As3O4I (P4/mmm, tetragonal) by DFT-r2SCAN => density 5.784 g/cm3, average distance from each atom to its closest neighbor 2.233 Å, lattice parameter a 3.638 Å, length of lattice vector c 9.018 Å, average distance from the As site to the atoms in its nearest-neighbour shell 2.149 Å
L11 PtAg (R-3m, rhombohedral) by DFT-HSE06 => min. optical phonon freq. at Γ (imag. as negative) 73.11 cm-1
ordered ZnS0.6Te0.4 (I-4m2, tetragonal) by Stillinger-Weber (force field) => min. optical phonon freq. at Γ (imag. as negative) 49.13 cm-1
tin(II) telluride (P3m1, trigonal) by DFT-HSE06 => density of states within about 0.2 eV of the Fermi energy 0.073 states/eV per atom
Ca5MgLa4 (P2/m, monoclinic) by PET-MAD-S 1.6 (machine-learned potential) (remark: doubtful: the cell and its end members may not have kept one structure) => energy relative to the composition-weighted average of Ca3La2 and Mg3La2 in their R-3m forms -1.443 meV per atom
BeCdSeTe (Pmm2, orthorhombic) by rMS-RPBEl => calculated Eg (direct) 1.276 eV
YPt2In (Fm-3m, cubic), lattice fixed to that of ScPt2In by DFT-PBEsol => density of states within about 0.2 eV of the Fermi energy 0.414 states/eV per atom, mean carrier speed at the Fermi energy 8.269 10⁵ m/s
WSnS2Se2 (P-3m1, trigonal), lattice fixed to that of VSnS2Se2 by r²SCAN+rVV10 => min. optical phonon freq. at Γ (imag. as negative) 27.41 cm-1
Ti3Ir2Pd (P4/mmm, tetragonal) by vdW-DF-cx => density of states within about 0.2 eV of the Fermi energy 1.135 states/eV per atom
CuRh4Ti5 (P4/mmm, tetragonal) by DFT (LDA) (remark: doubtful) => density of states within about 0.2 eV of the Fermi energy 1.113 states/eV per atom
NaBVO4 (I-4, tetragonal) by HISS => calculated E_gap 4.06 eV
Mg7Ga (P-6m2) by DFT-r2SCAN => density of states within about 0.2 eV of the Fermi energy 0.389 states/eV per atom
RuCuAl (P-3m1) by SevenNet-0 (machine-learned potential) => volume per atom 13.1 Å³ per atom
ordered AlW0.5Mo0.5 (P4mm, tetragonal) by DFT-PBEsol => ρ(300 K) 14.7 μΩ·cm
A15 Mo3Sn (Pm-3n, cubic) by r²SCAN+D3(BJ) => calculated E_gap 0.00 eV
NbVInC (P-3m1, trigonal) by MS-PBEl => density of states within about 0.2 eV of the Fermi energy 0.594 states/eV per atom
TiZr2 (I4/mmm, tetragonal) by optB86b-vdW => volume per atom 20.9 Å³ per atom
NaPSSe2 (Immm) by PET-OMAD-S (machine-learned potential) => E_f -0.41 eV atom⁻¹
ordered Ga0.25Al0.75Sb (Pm, monoclinic) by PET-OMAD-S (machine-learned potential) => elastic Debye temperature θD 259.8 K
NaICl (P1, triclinic) by DFT-PBEsol => min. optical phonon freq. at Γ (imag. as negative) 19.87 cm-1, average electronic part of the relative permittivity 3.797, polarization-averaged long-wavelength refractive index 1.949
KBaTi2O6 (Pmm2) by DFT-r2SCAN => E_f -2.93 eV atom⁻¹
InGaSSe (P6_3mc, hexagonal), under +2.25% shear between [1-100] and [0001] by DFT-r2SCAN => calculated Eg (direct) 1.203 eV
BSeCl (Amm2, orthorhombic), uniaxial ε_[010] = +2%, ε⊥ = 0 by DFT (LDA) => min. optical phonon freq. at Γ (imag. as negative) 55.67 cm-1
TiV2SnS8 (P2/m, monoclinic) by r²SCAN+D3(BJ) => volume per atom 19.4 Å³ per atom
SrSc2O4 (Fd-3m) by DFT-PBEsol => volume per atom 13.9 Å³ per atom
ordered Lu2Te1.5S1.5 (Pm, monoclinic) by r²SCAN+D3(BJ) (remark: doubtful: it includes the strain energy of another functional's geometry) => E_f -1.90 eV atom⁻¹
MgAu2SiSe4 (Pmn2_1, orthorhombic) by PET-MAD-S 1.6 (machine-learned potential) => volume per atom 25.0 Å³ per atom
Rb2KTcO4 (I-4, tetragonal), pressurized to 5 GPa by r²SCAN0 => calculated E_gap 3.32 eV
RhAsTe (Pca2_1, orthorhombic) by DFT-PBEsol (remark: doubtful: two programs disagree under PBEsol) => electron band mass 1.32 mₑ
ordered K0.5Rb0.5F2 (Cmmm, orthorhombic) by DFT-PBEsol (remark: doubtful: the average over energy may be far from the value at the Fermi level itself, and can even change the other way) => density of states within about 0.4 eV of the Fermi energy 0.880 states/eV per atom
Ruddlesden-Popper barium orthostannate (I4/mmm, tetragonal), (001) biaxial strain, ε∥ = +1.6%, ε⊥ = 0 by DFT-r2SCAN => ε(0) 20.0
K2TaNbO6 (Imm2, orthorhombic), biaxially strained by -1% in the (010) plane by N12 => polarization-averaged long-wavelength refractive index 2.412 [lab value: KTa0.5Nb0.5O3 (alloy): refractive index 2.275 (film, at 488 nm)]